r²SCAN+D3(BJ) run on ordered Sn0.25Ge0.25Si0.5O2 (Immm) (remark: doubtful: it includes the strain energy of another functional's geometry) finished: alloy formation enthalpy from the Cmmm parent compounds GeSiO4 and SnSiO4 = 23.44 meV per atom